First-principles data

M05 run on Ca3O5Si (P-43m, no. 215) finished: computed direct gap Eg,dir = 6.059 eV